Relaxed structures from a DFT study of the reaction SnH3* + H* → SnH2* + H2(g) (elimination from an adsorbed fragment; the group's H leaves with the other site's H) at neighbouring atoms of two dimers in one row (Ge-SnH3 and Ge-H) on otherwise H-covered Ge(001)-2×1

They can include metastable forms and reference structures, such as a clean host or a free molecule. Learned potentials proposed many of the starting structures, and made any amorphous part.

A slab (Ge112H50Sn), relaxed in r2SCAN+rVV10 with the first 64 atoms held:
163
Lattice="16.001 0 0 0 16.001 0 0 0 27.5" pbc="T T F"
H 2 0.829 6
H 6 0.829 6
H 10.001 0.829 6
H 14.001 0.829 6
H 2 3.171 6
H 6 3.171 6
H 10.001 3.171 6
H 14.001 3.171 6
H 2 4.829 6
H 6 4.829 6
H 10.001 4.829 6
H 14.001 4.829 6
H 2 7.171 6
H 6 7.171 6
H 10.001 7.171 6
H 14.001 7.171 6
H 2 8.83 6
H 6 8.83 6
H 10.001 8.83 6
H 14.001 8.83 6
H 2 11.172 6
H 6 11.172 6
H 10.001 11.172 6
H 14.001 11.172 6
H 2 12.83 6
H 6 12.83 6
H 10.001 12.83 6
H 14.001 12.83 6
H 2 15.172 6
H 6 15.172 6
H 10.001 15.172 6
H 14.001 15.172 6
Ge 2 2 7
Ge 6 2 7
Ge 10.001 2 7
Ge 14.001 2 7
Ge 2 6 7
Ge 6 6 7
Ge 10.001 6 7
Ge 14.001 6 7
Ge 2 10.001 7
Ge 6 10.001 7
Ge 10.001 10.001 7
Ge 14.001 10.001 7
Ge 2 14.001 7
Ge 6 14.001 7
Ge 10.001 14.001 7
Ge 14.001 14.001 7
Ge 0 2 8.414
Ge 4 2 8.414
Ge 8.001 2 8.414
Ge 12.001 2 8.414
Ge 0 6 8.414
Ge 4 6 8.414
Ge 8.001 6 8.414
Ge 12.001 6 8.414
Ge 0 10.001 8.414
Ge 4 10.001 8.414
Ge 8.001 10.001 8.414
Ge 12.001 10.001 8.414
Ge 0 14.001 8.414
Ge 4 14.001 8.414
Ge 8.001 14.001 8.414
Ge 12.001 14.001 8.414
Ge 4.031 0 9.822
Ge 7.969 0 9.823
Ge 12.032 0 9.823
Ge 15.969 0 9.823
Ge 4.031 4 9.823
Ge 7.969 4.001 9.823
Ge 12.032 4 9.822
Ge 15.97 4 9.822
Ge 4.031 8 9.822
Ge 7.969 8.001 9.823
Ge 12.032 8 9.822
Ge 15.969 8.001 9.823
Ge 4.031 12 9.823
Ge 7.969 12.001 9.823
Ge 12.033 12.001 9.822
Ge 15.97 12.001 9.823
Ge 2 0 11.15
Ge 10 0 11.15
Ge 10.001 3.999 11.149
Ge 10.001 8 11.15
Ge 10.001 12.002 11.148
Ge 2 4 11.15
Ge 2 8.001 11.15
Ge 2 12 11.15
Ge 6 0 11.32
Ge 14 0 11.321
Ge 6 4.001 11.321
Ge 14.001 3.999 11.32
Ge 5.999 8.001 11.32
Ge 14 8 11.32
Ge 6 12 11.321
Ge 14.001 12.001 11.319
Ge 1.999 2 12.514
Ge 10 2 12.513
Ge 1.999 6 12.513
Ge 10.002 6 12.512
Ge 2 10.001 12.514
Ge 10.003 10.002 12.51
Ge 1.999 14.001 12.513
Ge 10 14.001 12.513
Ge 5.999 2 12.783
Ge 14 2 12.784
Ge 5.998 6.002 12.783
Ge 14 5.999 12.781
Ge 5.999 9.999 12.783
Ge 14 10.001 12.781
Ge 5.999 14.001 12.783
Ge 14 14 12.784
Ge 0.117 2 14.073
Ge 3.881 2 14.073
Ge 8.117 2 14.072
Ge 11.881 2 14.074
Ge 0.116 5.999 14.071
Ge 3.881 6.001 14.075
Ge 8.119 6.003 14.069
Ge 11.882 5.997 14.072
Ge 0.116 10.001 14.072
Ge 3.882 9.999 14.076
Ge 8.121 9.997 14.066
Ge 11.883 10.003 14.072
Ge 0.117 14.001 14.073
Ge 3.882 14 14.073
Ge 8.117 14 14.072
Ge 11.881 14 14.074
Ge 0.752 0 15.334
Ge 3.247 -0.001 15.334
Ge 8.751 0 15.334
Ge 11.246 -0.001 15.334
Ge 0.752 4 15.334
Ge 3.247 4 15.335
Ge 8.749 4.002 15.333
Ge 11.245 4 15.335
Ge 0.747 8 15.331
Ge 3.241 8 15.336
Ge 11.242 8 15.325
Ge 0.751 12.001 15.334
Ge 3.247 12 15.335
Ge 8.749 11.998 15.331
Ge 11.245 12 15.335
Ge 8.741 8 15.353
H 0.216 -0.001 16.776
H 3.783 0 16.776
H 8.215 0 16.775
H 11.782 0 16.777
H 0.215 4 16.776
H 3.784 4.002 16.776
H 8.21 4 16.774
H 11.781 4.001 16.777
H 0.21 7.999 16.773
H 3.767 7.999 16.781
H 11.776 8.002 16.77
H 0.214 12 16.776
H 3.783 12.001 16.777
H 8.21 11.997 16.772
H 11.782 12.002 16.777
Sn 7.902 8.033 17.819
H 6.193 8.122 17.884
H 8.412 6.619 18.638
H 8.555 9.396 18.623

A slab (Ge112H48Sn), relaxed in r2SCAN+rVV10 with the first 64 atoms held:
161
Lattice="16.001 0 0 0 16.001 0 0 0 27.5" pbc="T T F"
H 2 0.829 6
H 6 0.829 6
H 10.001 0.829 6
H 14.001 0.829 6
H 2 3.171 6
H 6 3.171 6
H 10.001 3.171 6
H 14.001 3.171 6
H 2 4.829 6
H 6 4.829 6
H 10.001 4.829 6
H 14.001 4.829 6
H 2 7.171 6
H 6 7.171 6
H 10.001 7.171 6
H 14.001 7.171 6
H 2 8.83 6
H 6 8.83 6
H 10.001 8.83 6
H 14.001 8.83 6
H 2 11.172 6
H 6 11.172 6
H 10.001 11.172 6
H 14.001 11.172 6
H 2 12.83 6
H 6 12.83 6
H 10.001 12.83 6
H 14.001 12.83 6
H 2 15.172 6
H 6 15.172 6
H 10.001 15.172 6
H 14.001 15.172 6
Ge 2 2 7
Ge 6 2 7
Ge 10.001 2 7
Ge 14.001 2 7
Ge 2 6 7
Ge 6 6 7
Ge 10.001 6 7
Ge 14.001 6 7
Ge 2 10.001 7
Ge 6 10.001 7
Ge 10.001 10.001 7
Ge 14.001 10.001 7
Ge 2 14.001 7
Ge 6 14.001 7
Ge 10.001 14.001 7
Ge 14.001 14.001 7
Ge 0 2 8.414
Ge 4 2 8.414
Ge 8.001 2 8.414
Ge 12.001 2 8.414
Ge 0 6 8.414
Ge 4 6 8.414
Ge 8.001 6 8.414
Ge 12.001 6 8.414
Ge 0 10.001 8.414
Ge 4 10.001 8.414
Ge 8.001 10.001 8.414
Ge 12.001 10.001 8.414
Ge 0 14.001 8.414
Ge 4 14.001 8.414
Ge 8.001 14.001 8.414
Ge 12.001 14.001 8.414
Ge 15.962 -0.001 9.826
Ge 4.032 4.003 9.829
Ge 7.967 4.002 9.829
Ge 12.014 4.007 9.838
Ge 15.962 4.001 9.825
Ge 4.028 7.994 9.815
Ge 7.97 7.997 9.817
Ge 12.053 7.987 9.807
Ge 15.976 7.999 9.821
Ge 4.028 12.007 9.814
Ge 7.97 12.004 9.817
Ge 12.053 12.014 9.806
Ge 15.977 12.003 9.821
Ge 4.032 15.998 9.829
Ge 7.967 15.999 9.829
Ge 12.015 15.994 9.838
Ge 1.995 4 11.15
Ge 2.004 8 11.149
Ge 10.021 7.965 11.11
Ge 2.004 12.001 11.15
Ge 10.022 12.036 11.11
Ge 1.995 0 11.15
Ge 9.98 4.018 11.186
Ge 9.98 15.984 11.186
Ge 6.004 4.006 11.336
Ge 13.991 4.003 11.329
Ge 5.993 7.987 11.303
Ge 14.011 7.995 11.316
Ge 5.993 12.015 11.303
Ge 14.011 12.007 11.316
Ge 6.004 15.996 11.336
Ge 13.991 15.998 11.329
Ge 10.105 10.001 12.373
Ge 1.994 2 12.514
Ge 9.988 2.001 12.529
Ge 1.992 6 12.512
Ge 2.023 10.001 12.513
Ge 1.991 14.001 12.513
Ge 9.966 6.031 12.57
Ge 9.966 13.97 12.57
Ge 5.996 10.001 12.717
Ge 5.996 2.001 12.793
Ge 13.99 2 12.789
Ge 6.001 6.012 12.808
Ge 13.988 6.005 12.794
Ge 14.03 10.001 12.762
Ge 6 13.989 12.807
Ge 13.988 13.996 12.795
Ge 8.191 10 13.803
Ge 11.908 10 14.021
Ge 0.11 2 14.074
Ge 3.875 2 14.075
Ge 8.11 2.001 14.09
Ge 11.873 2 14.086
Ge 0.112 6.004 14.076
Ge 3.873 6.001 14.071
Ge 11.87 6.016 14.101
Ge 0.136 10.001 14.063
Ge 3.911 10.001 14.073
Ge 0.112 13.998 14.077
Ge 3.872 14.001 14.071
Ge 11.869 13.985 14.101
Ge 8.085 6.057 14.181
Ge 8.085 13.946 14.179
Ge 0.746 0 15.335
Ge 3.241 -0.001 15.335
Ge 0.745 4.001 15.335
Ge 3.241 4.001 15.335
Ge 11.241 4.004 15.349
Ge 0.76 8.005 15.332
Ge 3.256 8.003 15.332
Ge 11.234 8.047 15.32
Ge 0.76 11.997 15.333
Ge 3.256 11.999 15.332
Ge 11.232 11.954 15.319
Ge 11.24 15.997 15.35
Ge 8.743 4.004 15.369
Ge 8.73 8.179 15.358
Ge 8.729 11.823 15.357
Ge 8.742 15.998 15.369
H 0.211 -0.001 16.777
H 8.227 0.041 16.818
H 11.779 0.005 16.791
H 0.21 4.001 16.777
H 3.777 4.004 16.777
H 8.23 3.96 16.82
H 11.78 3.997 16.79
H 0.224 8.014 16.774
H 3.79 7.999 16.775
H 11.79 8.095 16.755
H 11.787 11.908 16.755
H 0.225 11.986 16.775
H 3.79 12.004 16.775
H 3.778 15.999 16.777
Sn 7.961 10.002 17.192
H 6.242 10.002 17.321
H 8.616 10.004 18.787
